Formula	Space group	System	Functional	Remark	Result
Rh2Ge(100)	Pnma, No. 62	5.4 Å slab	DFT (PBEsol)	-	specific surface energy 1.98 J m⁻²
MnCuSeTe	Cm, No. 8	neutral antisite Se on the Te sublattice (Se_Te), 32-atom supercell, elemental reference states	DFT (PBEsol)	-	E_form -0.39 eV
Na2RbSbO4(100)	I-42m, No. 121	14.9 Å slab	MS-PBEl	-	ionisation energy 6.17 eV
ZnCdSSe(100)	Pmn21, No. 31	4.0 Å slab	r²SCAN+D4	-	conduction band minimum below the vacuum level 3.40 eV
CdCrF6	R-3	neutral H interstitial, 32-atom cell	r2SCAN meta-GGA	-	net magnetic moment of the simulation cell (spin only) 9 Bohr magnetons; max. atomic spin moment ms 2.074 Bohr magnetons
NaVF4	P21/c	(001) surface, 3.7 Å film	HSE06 hybrid DFT	-	conduction band minimum below the vacuum level 2.18 eV
BaSrZnP2	Cmc21	-	DFT-LDA	doubtful: it includes the strain energy of another functional's geometry	ΔEf -1.01 eV/atom
WV2HfN2	P4mm, No. 99	-	r2SCAN meta-GGA	-	atomic volume 11.7 A^3/atom
Pt5ScP	P4/mmm, No. 123	neutral P vacancy (V_P), 28 atoms per supercell	DFT-LDA	-	near-Fermi-level density of states (DOS, window half-width ≈ 0.4 eV) 0.493 states/eV per atom
SnFe2Sr3O9	P-3, No. 147	neutral antisite Sn on the Fe sublattice (Sn_Fe), 45-atom supercell, elemental reference states	r2SCAN meta-GGA	-	E_form -0.59 eV
NbInO4	C2/c, No. 15	-	r2SCAN meta-GGA	-	ΔEf -2.49 eV/atom
GaAgTe2(100)	P21/c, No. 14	7.6 Å slab	DFT (PBEsol)	-	specific surface energy 0.14 J m⁻²
PtNi3Co2Si6	Pm, No. 6	-	HSE06 hybrid DFT	doubtful: it includes the strain energy of another functional's geometry	ΔEf -0.44 eV/atom
Ba2GaAsO	P-1	neutral Ga interstitial, 30-atom cell, from the pure elements	vdW-DF2	doubtful: it includes the strain energy of another functional's geometry	E_form 1.86 eV
VMoSe4	P-3m1, No. 164	-	rVV10	-	near-Fermi-level density of states (DOS, window half-width ≈ 0.4 eV) 0.251 states/eV per atom; near-EF spin polarization -28.64 %; max. atomic spin moment ms 0.930 Bohr magnetons
Ga4ZnSr2Ge3	P-4m2, No. 115	-	rev-vdW-DF2	-	near-Fermi-level density of states (DOS, window half-width ≈ 0.4 eV) 0.308 states/eV per atom
CdCeCsSe3	Cmcm, No. 63	Cs-site Rb (Rb_Cs), substituted fraction x = 1/6	SevenNet-0 (machine-learned potential)	-	substitution energy E_sub 0.13 eV
SrZn3Ga2	P6/mmm	-	r²SCAN+D3(BJ)-ATM	-	near-Fermi-level density of states (DOS, window half-width ≈ 0.4 eV) 0.302 states/eV per atom
Heusler InAu2Dy(110)	-	4.9 Å slab	PBEsol+SOC	-	max. atomic spin moment ms 4.401 Bohr magnetons; maximum absolute site-resolved orbital moment m_orb 2.748 Bohr magnetons
Al2NiIr2Ru3(110)	P4/mmm, No. 123	3.9 Å slab	optB88-vdW	-	near-Fermi-level density of states (DOS, window half-width ≈ 0.2 eV) 1.669 states/eV per atom
Hf2MnIr	P4/mmm	(110) surface, 6.7 Å film	r2SCAN meta-GGA	-	near-Fermi-level density of states (DOS, window half-width ≈ 0.2 eV) 0.709 states/eV per atom; near-EF spin polarization -37.97 %; max. atomic spin moment ms 3.531 Bohr magnetons
Sn2SrTe3	P-3m1, No. 164	neutral interstitial O atom (O_i), 24-atom supercell, elemental reference states	r2SCAN meta-GGA	-	E_form -1.56 eV
Ru2MoNb3	P4/mmm, No. 123	neutral antisite Ru on the Nb sublattice (Ru_Nb) (14-fold site), 24-atom supercell, elemental reference states	rMS-RPBEl	-	E_form 1.13 eV
Mo2Ga2C	P63/mmc	Al substituting for Ga, 1 in 16	r2SCAN meta-GGA	-	near-Fermi-level density of states (DOS, window half-width ≈ 0.4 eV) 0.399 states/eV per atom